DFT results

With DFT-r2SCAN, we obtain for Zr2V17 (space group R-3m) a magnetisation of 0.050 T and a spin polarisation at Fermi level of 2 %.
With r2SCAN+U, we obtain for Fr3CoF7 (space group Pbam) a magnetisation of 0.051 T.
Calculations on BaYb2CoO5 (space group Pnma) with r2SCAN+U yield a magnetisation of 0.29 T.
With r2SCAN+U, we obtain for CaCu(CO3)2 (space group P-1) a magnetisation of 0.11 T.
With DFT-r2SCAN, we obtain for PbPaF6 (space group Fm-3m) a magnetisation of 0.058 T.
Calculations on FePt8Al2 (space group C2/m) with DFT-r2SCAN yield a magnetisation of 0.29 T and a spin polarisation at Fermi level of -16 %.
Calculations on europium(II) tungstate (space group I4_1/a) with DFT-r2SCAN yield a magnetisation of 0.96 T.
Calculations on Y5Si4 (space group P4_12_12) with DFT-r2SCAN yield a magnetisation of 0.056 T and a spin polarisation at Fermi level of 1 %.
Calculations on UCo4B4 (space group P4_2/nmc) with DFT-r2SCAN yield a magnetisation of 0.20 T and a spin polarisation at Fermi level of 32 %.
Calculations on FePdPtAu (space group P4mm) with DFT-r2SCAN yield a magnetisation of 0.76 T and a spin polarisation at Fermi level of -47 %.
Calculations on Ra4US6 (space group R-3c) with r2SCAN+rVV10 yield a magnetisation of 0.067 T.
Calculations on FeCo2Pt6 (space group C2/m) with DFT-r2SCAN yield a magnetisation of 0.86 T and a spin polarisation at Fermi level of -39 %.